According to PBEsol, Cs3CdCl5 (space group I4/mcm) has a CBM effective mass of 0.50 m₀. According to PBEsol+D3(BJ), ordered GaTe₀.₂₅Se₀.₇₅ (space group P3m1, trigonal) (at p = 1 GPa) has a CBM effective mass of 0.07 m₀. At the PBE level, AlSc₂N₃ (space group Immm, orthorhombic) ((001)-plane biaxial strain: +1%, cell clamped out of plane) (remark: doubtful) shows a CBM effective mass of 0.32 m₀. According to PBE, Lu₂Ge₂O₅ (space group P-3m1, trigonal) (at p = 1.5 GPa) has a CBM effective mass of 0.38 m₀.